First-principles data

With r2SCAN, we obtain for ThIn2O4 in P4/mmm (temperature: 300) a lattice thermal conductivity in its best direction at 300 K by the Boltzmann equation in r2SCAN of 13.57 W/(m K), a mean lattice thermal conductivity with one isotope of each element at 300 K by the Boltzmann equation in r2SCAN of 12.30 W/(m K), a share of the heat-carrying phonons' scattering that is by four-phonon collisions at 300 K by the Boltzmann equation in r2SCAN of 4.4 %, a free path beyond which half of the heat is carried at 300 K by the Boltzmann equation in r2SCAN of 127.7 nm, a lattice thermal conductivity along a at 300 K by the Boltzmann equation in r2SCAN of 13.57 W/(m K) and a lattice thermal conductivity along b at 300 K by the Boltzmann equation in r2SCAN of 13.57 W/(m K).
With HSE06, we obtain for Y3Gd4LaO8Te2F4 in P4mm a largest atomic moment of 6.87 μB, a magnetisation of 0.00 T and a lead of parallel spins over the best other order of -2 meV per magnetic atom.